Formula; Case; Functional; Final-state length of the newly formed Ge–N bond [Å]; Final-state length of the newly formed Ge–H bond [Å]
Ge(110), with one H on each top Ge atom; etch step (*Ge)(*GeH)2GeH + NH3(g) → (*Ge)(*GeH)GeH(NH2) + *GeH2 (NH3 breaking the Ge-Ge chain bond), 1.36 nm² cell; r2SCAN+rVV10; 1.85; 1.53